First-principles data

compound, case, method, remark, "relative energy of substitutional Ni, referenced to the most stable Ni state there [eV]", ΔE(Ni_Rh–V_Rh) vs. the lowest-energy Ni configuration there [eV], "interstitial or interstitialcy Ni defect energy, with the most stable Ni state there as zero [eV]"
Ni diffusion along the coincidence interface of Rh(111) with Al-terminated α-Al2O3(0001), "matched at 3:1 surface cells, rotated by 30°, Al2O3 strained by -2.2% and -2.2%", PBEsol, the same calculation in r2SCAN missed its lab check; an idealized interface; the cell's two interfaces act on each other across the thin layer, 0.00, 1.04, 1.54